Simulation summary

| crystal | case | method | remark | result |
|---|---|---|---|---|
| a-In–Ga–Zn–O with cation ratio In:Ga:Zn = 1:3:6 | O atom (bonded to 1 In, 1 Ga and 2 Zn at 1.84 to 2.34 Å), sample 1, generated by quenching, no defect introduced | LAK on r2SCAN geometries | such values missed their lab check; a learned potential made the glass | ¹⁷O quadrupolar coupling constant C_Q -3.32 MHz |
| amorphous In-Ga-Zn oxide (In:Ga:Zn = 3:1:2) | O atom (bonded to 1 In, 1 Ga and 2 Zn; 3.16 Å from the defect) at an O vacancy (charge +2; the missing O was bonded to 3 In and 1 Zn; nearest metals Zn at 1.9 Å, In at 1.9 Å, In at 2.6 Å, In at 2.9 Å and In at 3.0 Å) | HSE06 on r2SCAN geometries | such values missed their lab check; a learned potential made the glass | ¹⁷O quadrupolar coupling constant C_Q -3.41 MHz |
| a-Ga2O3 | O atom (bonded to 3 Ga; 3.80 Å from the defect) at interstitial H (charge -1; as a hydroxyl; nearest metals Ga at 2.4 Å, Ga at 2.5 Å, Ga at 2.5 Å, Ga at 2.6 Å and Ga at 2.9 Å) | HSE06 on r2SCAN geometries | such values missed their lab check; a learned potential made the glass; metals trap two of the electrons, and in HSE06 such forms are almost never as stable as charge +1 | ¹⁷O quadrupolar coupling constant C_Q 5.58 MHz |
| amorphous InGaZnO4 quenched at 270 K/ps | O atom (bonded to 1 In, 1 Ga and 2 Zn; 3.85 Å from the defect) at interstitial H (charge +1; as a hydroxyl; nearest metals Ga at 2.3 Å, Zn at 2.5 Å, Zn at 2.7 Å, In at 2.8 Å and In at 3.5 Å) | HSE06 on r2SCAN geometries | such values missed their lab check; a learned potential made the glass; includes a lasting rearrangement of the glass | ¹⁷O quadrupolar coupling constant C_Q -2.37 MHz |
| a-In–Ga–Zn–O with cation ratio In:Ga:Zn = 2:1:2 | O atom (bonded to 2 In and 1 Ga; 3.39 Å from the defect) at an O vacancy holding one H (charge -1; as H on metal; the missing O was bonded to 1 In, 1 Ga and 1 Zn; nearest metals Ga at 1.9 Å, Zn at 1.9 Å, In at 2.2 Å, In at 3.5 Å and Ga at 3.5 Å) | HSE06 on r2SCAN geometries | such values missed their lab check; a learned potential made the glass; it may ionize in a larger cell; metals trap two of the electrons, and in HSE06 such forms are almost never as stable as charge +1 | ¹⁷O quadrupolar coupling constant C_Q 5.81 MHz |
| a-In–Ga–Zn–O with cation ratio In:Ga:Zn = 1:3:2 | O atom (bonded to 2 Ga and 1 Zn; 3.79 Å from the defect) at interstitial H (charge -1; as a hydroxyl; nearest metals Zn at 2.2 Å, Ga at 2.5 Å, Ga at 2.7 Å, In at 2.8 Å and Ga at 3.0 Å) | HSE06 on r2SCAN geometries | such values missed their lab check; a learned potential made the glass; it may ionize in a larger cell; metals trap two of the electrons, and in HSE06 such forms are almost never as stable as charge +1; includes a lasting rearrangement of the glass | ¹⁷O quadrupolar coupling constant C_Q 5.07 MHz |
| a-In–Ga–Zn–O with cation ratio In:Ga:Zn = 10:1:1 | O atom (bonded to 3 In; 3.46 Å from the defect) at an O vacancy (charge 0; the missing O was bonded to 4 In; nearest metals In at 1.9 Å, In at 2.1 Å, In at 2.3 Å, In at 2.3 Å and In at 3.4 Å) | LAK on r2SCAN geometries | such values missed their lab check; a learned potential made the glass | ¹⁷O quadrupolar coupling constant C_Q 4.10 MHz |
| amorphous In-Zn oxide (In:Zn = 2:1) | O atom (bonded to 2 In and 1 Zn; 3.48 Å from the defect) at an O vacancy (charge 0; the missing O was bonded to 3 In and 1 Zn; nearest metals In at 1.7 Å, Zn at 1.8 Å, In at 2.2 Å, In at 3.0 Å and In at 3.3 Å) | LAK on r2SCAN geometries | such values missed their lab check; a learned potential made the glass; it may ionize in a larger cell | ¹⁷O quadrupolar coupling constant C_Q 2.64 MHz |
| amorphous In-Ga-Zn oxide (In:Ga:Zn = 1:1:2) | O atom (bonded to 1 In, 1 Ga and 2 Zn; 3.53 Å from the defect) at interstitial H (charge +1; as a hydroxyl; nearest metals Zn at 2.5 Å, Zn at 2.6 Å, In at 2.8 Å, Zn at 2.8 Å and Zn at 2.9 Å) | r²SCAN | such values missed their lab check; a learned potential made the glass; the sign means little, as η is near 1 | ¹⁷O quadrupolar coupling constant C_Q -2.59 MHz; EFG asymmetry parameter η 0.94 |
| a-In–Ga–Zn–O with cation ratio In:Ga:Zn = 1:2:1 | O atom (bonded to 2 In and 2 Ga; 3.92 Å from the defect) at an O vacancy (charge 0; the missing O was bonded to 1 In and 2 Ga; nearest metals In at 1.6 Å, Ga at 1.7 Å, Ga at 2.1 Å, Ga at 3.5 Å and Ga at 3.7 Å) | r²SCAN | such values missed their lab check; a learned potential made the glass | ¹⁷O quadrupolar coupling constant C_Q -1.77 MHz; EFG asymmetry parameter η 0.71 |
| amorphous InGaO_x (In/Ga = 1/2) | O atom (bonded to 3 Ga at 1.84 to 2.07 Å), sample 1, generated by quenching, no defect introduced | r²SCAN | such values missed their lab check; a learned potential made the glass | ¹⁷O quadrupolar coupling constant C_Q -5.77 MHz; EFG asymmetry parameter η 0.82 |
| a-In–Ga–Zn–O with cation ratio In:Ga:Zn = 3:1:1 | O atom (bonded to 1 In, 1 Ga and 1 Zn at 1.81 to 2.05 Å), sample 2, generated by quenching, no defect introduced | r2SCAN with semicore states | such values missed their lab check; a learned potential made the glass | ¹⁷O quadrupolar coupling constant C_Q 4.04 MHz |
| amorphous In-Zn oxide (In:Zn = 5:1) | O atom (bonded to 4 In; 3.02 Å from the defect) at an O vacancy (charge +2; the missing O was bonded to 4 In and 1 Zn; nearest metals Zn at 2.2 Å, In at 2.5 Å, In at 2.6 Å, In at 2.7 Å and In at 2.8 Å) | LAK on r2SCAN geometries | such values missed their lab check; a learned potential made the glass | ¹⁷O quadrupolar coupling constant C_Q -1.91 MHz |
| a-In–Ga–Zn–O with cation ratio In:Ga:Zn = 5:1:3 | O atom (bonded to 4 In; 2.87 Å from the defect) at an O vacancy holding two H (charge +2; as one H on metal and a hydroxyl; the missing O was bonded to 3 In and 1 Ga; nearest metals Ga at 1.8 Å, In at 2.3 Å, In at 2.3 Å, In at 2.3 Å and In at 3.5 Å) | HSE06 on r2SCAN geometries | such values missed their lab check; a learned potential made the glass | ¹⁷O quadrupolar coupling constant C_Q 2.38 MHz |
| a-In–Ga–Zn–O with cation ratio In:Ga:Zn = 1:1:4 | O atom (bonded to 3 Zn at 1.91 to 1.94 Å), sample 2, generated by quenching, no defect introduced | LAK on r2SCAN geometries | such values missed their lab check; a learned potential made the glass | ¹⁷O quadrupolar coupling constant C_Q -3.68 MHz |
| a-In–Ga–Zn–O with cation ratio In:Ga:Zn = 5:1:6 | O atom (bonded to 2 In and 2 Zn; 3.68 Å from the defect) at an O vacancy holding one H (charge -1; as H on metal; the missing O was bonded to 2 In and 2 Zn; nearest metals Zn at 1.9 Å, In at 2.1 Å, In at 2.1 Å, Zn at 2.5 Å and In at 3.2 Å) | HSE06 on r2SCAN geometries | such values missed their lab check; a learned potential made the glass; it may ionize in a larger cell; metals trap two of the electrons, and in HSE06 such forms are almost never as stable as charge +1 | ¹⁷O quadrupolar coupling constant C_Q 2.68 MHz |
| amorphous InGaO_x (In/Ga = 3/1) | O atom (bonded to 3 In and 1 Ga; to 2 In and 1 Ga without the defect; 2.70 Å from the defect) at an O vacancy (charge +2; the missing O was bonded to 4 In and 1 Ga; nearest metals Ga at 2.2 Å, In at 2.2 Å, In at 2.4 Å, In at 2.5 Å and In at 2.6 Å) | LAK on r2SCAN geometries | such values missed their lab check; a learned potential made the glass; includes a lasting rearrangement of the glass | ¹⁷O quadrupolar coupling constant C_Q 2.55 MHz |
| amorphous In-Ga-Zn oxide (In:Ga:Zn = 2:1:1) | O atom (bonded to 1 In, 1 Ga and 1 Zn; to 2 In, 1 Ga and 1 Zn without the defect; 3.20 Å from the defect) at an O vacancy (charge 0; the missing O was bonded to 3 In and 1 Zn; nearest metals In at 1.8 Å, In at 2.0 Å, Zn at 2.1 Å, In at 2.6 Å and Ga at 3.3 Å) | LAK on r2SCAN geometries | such values missed their lab check; a learned potential made the glass | ¹⁷O quadrupolar coupling constant C_Q -3.24 MHz |
| amorphous Ga-Zn oxide (Ga:Zn = 5:1) | O atom (bonded to 3 Ga; 3.01 Å from the defect) at an O vacancy holding two H (charge +2; as one H on metal and a hydroxyl; the missing O was bonded to 2 Ga and 2 Zn; nearest metals Ga at 1.8 Å, Zn at 2.2 Å, Ga at 2.3 Å, Zn at 2.5 Å and Ga at 3.2 Å) | LAK on r2SCAN geometries | such values missed their lab check; a learned potential made the glass | ¹⁷O quadrupolar coupling constant C_Q 5.60 MHz |
| amorphous In-Ga-Zn oxide (In:Ga:Zn = 4:2:3) | O atom (bonded to 3 In; 3.91 Å from the defect) at an O vacancy holding two H (charge +2; as one H on metal and a hydroxyl; the missing O was bonded to 3 In; nearest metals In at 2.0 Å, In at 2.2 Å, In at 2.2 Å, Ga at 3.0 Å and Zn at 3.1 Å) | LAK on r2SCAN geometries | such values missed their lab check; a learned potential made the glass | ¹⁷O quadrupolar coupling constant C_Q 5.79 MHz |
| amorphous In-Zn oxide (In:Zn = 1:1) | O atom (bonded to 2 In and 1 Zn; 3.75 Å from the defect) at interstitial H (charge -1; as a hydroxyl; nearest metals Zn at 2.4 Å, Zn at 2.4 Å, Zn at 2.5 Å, In at 2.7 Å and In at 3.0 Å) | HSE06 on r2SCAN geometries | such values missed their lab check; a learned potential made the glass; it may ionize in a larger cell; metals trap two of the electrons, and in HSE06 such forms are almost never as stable as charge +1 | ¹⁷O quadrupolar coupling constant C_Q 5.47 MHz |
| amorphous InGaO_x (In/Ga = 2/1) | O atom (bonded to 2 In and 1 Ga at 1.86 to 2.12 Å) (the higher in coupling of 2 such), sample 2, generated by quenching, no defect introduced | HSE06 on r2SCAN geometries | such values missed their lab check; a learned potential made the glass | ¹⁷O quadrupolar coupling constant C_Q 5.54 MHz |